DFT results

* K2HfBr6 (potassium hexabromohafnate) [C2/m, no. 12]: DFT-LDA (remark: doubtful: it includes the strain energy of another functional's geometry) enthalpy of formation -2.03 eV atom⁻¹
* Pd5RhV2 [I4/mmm, no. 139]: DFT (PBEsol) enthalpy of formation -0.24 eV atom⁻¹
* TiVGe [P4/nmm]: MS0 enthalpy of formation -0.67 eV atom⁻¹
* BeCd2O3 [Imm2, no. 44]: HSE06 hybrid DFT enthalpy of formation -1.49 eV atom⁻¹
* GeMg2N4Si [Pc, no. 7]: DFT-LDA (remark: doubtful: it includes the strain energy of another functional's geometry) enthalpy of formation -1.20 eV atom⁻¹
* K2MgCdAs2 [P-4m2]: PET-OMAD-S (machine-learned potential) enthalpy of formation -0.56 eV atom⁻¹
* Au2CaIn [Fm-3m, no. 225]: r2SCAN-L enthalpy of formation -0.61 eV atom⁻¹
* AuNSr2 [R-3m, no. 166]: PBEsol+D3 enthalpy of formation -0.67 eV atom⁻¹
* PdAuPtSn2 [P3m1]: BLYP enthalpy of formation -0.27 eV atom⁻¹
* CaZnAl [Imma]: PET-OMAD-S (machine-learned potential) enthalpy of formation -0.31 eV atom⁻¹
* TiGaO3 [R-3]: r2SCAN meta-GGA enthalpy of formation -2.57 eV atom⁻¹
* Ge3RhSr [I4mm, no. 107]: HSE06 hybrid DFT enthalpy of formation -0.64 eV atom⁻¹
* Ni2VZn [P4/mmm, no. 123]: r2SCAN-L enthalpy of formation -0.22 eV atom⁻¹
* SnSi2 [C2/m]: PET-OMat-S (machine-learned potential) enthalpy of formation 0.11 eV atom⁻¹
* NaPH2 (sodium phosphanide) [Imm2, no. 44]: r2SCAN meta-GGA enthalpy of formation -0.26 eV atom⁻¹
* Ag2AlInO2Se2 [P1, no. 1]: r2SCAN meta-GGA enthalpy of formation -1.05 eV atom⁻¹
* CaGaMgZn2 [I-4m2, no. 119]: DFT (PBEsol) enthalpy of formation -0.26 eV atom⁻¹
* NiAu2Zn3 [P4/mmm]: HSE06 hybrid DFT enthalpy of formation -0.24 eV atom⁻¹
* ordered Na0.4K0.6Br [C2/m, no. 12]: MACE-MPA-0 (machine-learned potential) enthalpy of formation -1.80 eV atom⁻¹
* AsBr6Li2Rb [R-3, no. 148]: r2SCAN meta-GGA enthalpy of formation -1.39 eV atom⁻¹
* ScHf2NbO8 [I-4]: r2SCAN+rVV10 enthalpy of formation -3.60 eV atom⁻¹
* AgIn2SbTe2 [I-4m2, no. 119]: TM enthalpy of formation -0.11 eV atom⁻¹
* CoNi5 [P4/mmm, no. 123]: DFT (PBEsol) enthalpy of formation 0.00 eV atom⁻¹
* ordered In0.6Al0.4P [Imm2, no. 44]: r2SCAN meta-GGA enthalpy of formation -0.52 eV atom⁻¹
* Al3O7P [R3m, no. 160]: r2SCAN meta-GGA enthalpy of formation -3.05 eV atom⁻¹
* IrNb5 [Cmmm, no. 65]: DFT (PBEsol) enthalpy of formation -0.24 eV atom⁻¹
* AlGa3P3Sb [Pm, no. 6]: PET-OMAD-S (machine-learned potential) enthalpy of formation -0.33 eV atom⁻¹
* V2Ru3In [P4/mmm]: OFR2 enthalpy of formation -0.26 eV atom⁻¹
* BaO2Rh [Cmcm, no. 63]: DFT (PBEsol) enthalpy of formation -1.75 eV atom⁻¹
* As5AlN3P3 [P3m1]: TM enthalpy of formation 0.40 eV atom⁻¹
* BeGe2P4Pb [I-4, no. 82]: HSE06 hybrid DFT enthalpy of formation 0.08 eV atom⁻¹
* SrMg2As2O8 [R-3]: r2SCAN+D3(BJ) enthalpy of formation -2.36 eV atom⁻¹